Simulation summary

Crystal	Symmetry	Case	Functional	Remark	Result
Ni2Al3	P-3m1	O trapped at a vacancy of Ni, O next to 4 Al	r²SCAN	-	shortest O-Al distance 1.81 Å; distance of O from the nearest ideal Ni site (a vacated one) 1.25 Å
θ-CuAl2 (-5 -3 4)/(-3 2 1) asymmetric 31° grain boundary doped with interstitial oxygen	-	site ranked 46 of 88 by stability with a machine-learned interatomic potential (1 = most stable), 0.91 solute atoms/nm²	r²SCAN	-	shortest O-Al distance 1.82 Å; Voronoi volume of the O solute 11.2 Å³
Al (aluminum)	Fm-3m	Ta_Al-O_i pair, 108-site cell, d_pair = 3.49 Å, 2 host neighbors in common, CN(O–Al) = 4	r²SCAN	-	shortest O-Al distance 1.83 Å
interstitial oxygen impurity at the asymmetric Σ75 (3 -4 0)/(2 -11 10) grain boundary with 52.2° misorientation in NiAl (CsCl structure)	-	site ranked 3 of 141 by stability with a machine-learned interatomic potential (1 = most stable), 0.81 solute atoms/nm²	r²SCAN	may depend on the cell's size	shortest O-Al distance 1.90 Å; Voronoi volume of the O solute 9.2 Å³
Ru2Al3	I4/mmm	O migration by the interstitial mechanism, at the highest saddle for diffusion in three dimensions, O next to 3 Al and 2 Ru	r²SCAN	-	shortest O-Al distance 1.77 Å; shortest O-Ru distance 1.98 Å; distance of O from the nearest ideal Al site 1.52 Å; length of O's hop 3.22 Å
IrAl	Pm-3m	O interstitial, energetically preferred site, O with 2 Al and 2 Ir neighbors	r²SCAN	the real crystal is probably full of vacancies, unlike this ideal one	shortest O-Al distance 1.80 Å; shortest O-Ir distance 2.02 Å; distance of O from the nearest ideal Ir site 1.64 Å
TiAlN2	I4_1/amd	O bound to the Al vacancy, O surrounded by 2 Al, 3 Ti and 1 N, lattice N moved out of its regular sites	r²SCAN	-	shortest O-Al distance 1.83 Å; shortest O-Ti distance 2.14 Å; shortest O-N distance 2.34 Å; distance of O from the nearest ideal N site (a vacated one) 0.36 Å; distance of O from the nearest vacated Al site 2.4 Å
Al3Sc	Pm-3m	O trapped at a vacancy of Al, O next to 3 Al and 2 Sc	r²SCAN	-	shortest O-Al distance 1.92 Å; shortest O-Sc distance 2.17 Å; distance of O from the nearest ideal Al site (an occupied one) 1.87 Å; distance of O from the nearest vacated Al site 2.2 Å
RhAl (rhodium aluminide)	Pm-3m	O interstitial, most stable position, O coordination: 2 Al	r²SCAN	-	shortest O-Al distance 1.72 Å; distance of O from the nearest ideal Al site 1.49 Å
ScAl	Pm-3m	O bound to the Sc vacancy, O adjacent to 2 Al and 3 Sc	r²SCAN	-	shortest O-Al distance 1.85 Å; shortest O-Sc distance 2.20 Å; distance of O from the nearest ideal Al site (an occupied one) 1.69 Å; distance of O from the nearest vacated Sc site 2.5 Å
interstitial oxygen impurity at the asymmetric Σ75 (3 -4 0)/(2 -11 10) grain boundary with 52.2° misorientation in RuAl (CsCl structure)	-	site ranked 16 of 127 by stability with a machine-learned interatomic potential (1 = most stable), 0.75 solute atoms/nm²	r²SCAN	-	shortest O-Al distance 1.81 Å; Bader charge of the O solute -1.47 e; Voronoi volume of the O solute 11.3 Å³